First-principles data

SCAN+rVV10 gives a neutral In-on-Sb antisite (site 1 of 2) in In4AsSb3 [P-1] (32-atom cell, from the pure elements) (remark: doubtful: it includes the strain energy of another functional's geometry) a formation enthalpy of 0.01 eV.